Calculated properties

Q: What does r²SCAN+U+rVV10 give for trigonal CsCdCrCl6 in #149?
A: The zz component of the Cs electric-field-gradient tensor in its principal axis system is -7.85 ×10²¹ V/m², the asymmetry parameter of the electric field gradient at Cs is 0.00, the unsigned quadrupole coupling constant (QCC) of Cs is 0.651 MHz, the highest nuclear quadrupole resonance frequency of cesium is 0.140 MHz, the zz component of the Cd electric-field-gradient tensor in its principal axis system is 2.46 ×10²¹ V/m² and the asymmetry parameter of the electric field gradient at Cd is 0.00.

Q: What does r2SCAN give for Nb2Co5ZnB2 in P4/mbm?
A: The unsigned quadrupole coupling constant (QCC) of Zn is 6.43 MHz, the highest nuclear quadrupole resonance frequency of zinc is 1.93 MHz, the zz component of the B electric-field-gradient tensor in its principal axis system is -0.05 ×10²¹ V/m², the asymmetry parameter of the electric field gradient at B is 0.87, the unsigned quadrupole coupling constant (QCC) of B is 0.047 MHz and the highest nuclear quadrupole resonance frequency of boron is 0.026 MHz.

Task: estimate the r2SCAN result for Tm3Co2Ge4 in C2/m.
Answer: stiffness coefficient c11 165 GPa, stiffness coefficient c12 91.0 GPa, stiffness coefficient c13 43.3 GPa, stiffness coefficient c22 194 GPa, stiffness coefficient c23 45.1 GPa and stiffness coefficient c33 224 GPa

Task: estimate the r²SCAN shifted to the HSE06 gap result for trigonal PbHfV2O8 in #164.
Answer: photon energy at which the direct absorption coefficient reaches 1 μm⁻¹ 4.90 eV, theoretical absorption onset energy minus bandgap 0.29 eV, photon energy at which the direct absorption coefficient reaches 10 μm⁻¹ 4.95 eV, optical absorption coefficient for vertical transitions at a wavelength of 589 nm 0.00 per μm and ideal solar cell efficiency η (thickness L = 0.5 μm, direct absorption) 0.0 %

Q: What does r2SCAN give for tetragonal Ba2CuAu4Ga3 in #115?
A: The ρλ along the worst axis is 25.0 ×10⁻¹⁶ Ω m².

Q: What does HSE06 give for monoclinic C10H15N5O4 in #4?
A: The theoretical band gap E_g is 4.27 eV.

Task: estimate the r2SCAN result for tetragonal TiMnPt6 in #123.
Answer: R at λ = 450 nm 65 %, R at λ = 550 nm 64 %, R at λ = 633 nm 63 % and R at λ = 650 nm 63 %

Q: What does r²SCAN+rVV10 give for orthorhombic SrBi5 in #65?
A: The E_f is -0.26 eV per atom.

Task: estimate the r2SCAN result for tetragonal Ba2Zn4InAl3 in #115.
Answer: PDOS(E_F) of barium 5d orbitals per eV per atom of Ba 0.68, PDOS(E_F) of zinc 3d orbitals per eV per atom of Zn 0.013, PDOS(E_F) of indium 5s orbitals per eV per atom of In 0.052, PDOS(E_F) of indium 5p orbitals per eV per atom of In 0.42 and PDOS(E_F) of aluminum 3p orbitals per eV per atom of Al 0.58

Q: What does r²SCAN+rVV10 give for monoclinic C6H10F6N2Si in #13?
A: The mean atoms-in-molecules (AIM) charge on N is -1.18 e, the mean atoms-in-molecules (AIM) charge on H is 0.36 e, the mean atoms-in-molecules (AIM) charge on Si is 3.41 e, the mean atoms-in-molecules (AIM) charge on C is 0.10 e and the mean atoms-in-molecules (AIM) charge on F is -0.86 e.

Task: estimate the r2SCAN result for Sc3Nb2WC6 in C2/m.
Answer: stiffness coefficient c46 18.0 GPa

Q: What does r2SCAN give for trigonal Mn3Si2Se6 in #163?
A: The first-neighbor distance r(Si–Se) is 2.28 Å and the first-neighbor distance r(Mn–Se) is 2.70 Å.

Q: What does r²SCAN+rVV10 shifted to the HSE06 gap give for C14H15NOS in Pc?
A: The long-wavelength refractive index is 1.79, the high-frequency dielectric constant is 3.21, the index of refraction n for 589 nm light is 1.84, the long-wavelength birefringence is 0.222, the birefringence value (Δn) at λ = 589 nm is 0.254 and the Abbe coefficient is 22.

Q: What does r2SCAN give for Mg3In4Sn in C2/m?
A: The mean atoms-in-molecules (AIM) charge on Mg is 1.42 e, the mean atoms-in-molecules (AIM) charge on In is -0.82 e and the mean atoms-in-molecules (AIM) charge on Sn is -0.98 e.

Task: estimate the r2SCAN result for Cr(Se2O5)(SeO4) in Cc.
Answer: fully spin-polarised energy range at the top of the valence band 0.47 eV and energy separation between the spin-up and spin-down conduction band minima 1.58 eV

Q: What does r2SCAN give for BaCaLa2Co in P4/mmm?
A: The mean Ba Bader volume is 41.2 Å^3, the mean Ca Bader volume is 19.9 Å^3, the mean La Bader volume is 41.4 Å^3 and the mean Co Bader volume is 37.1 Å^3.